Simulation summary

monoclinic Ca3 K2 O10 Si3 (space group No. 15) by r²SCAN -> density ρ 3.10 g/cm^3, formation energy ΔE_cp relative to the most competing phases -3 meV per atom, cohesive energy 5.86 eV/atom
cubic As1 Mn1 Zr1 (space group No. 216) by r²SCAN -> enthalpy of formation -0.33 eV/atom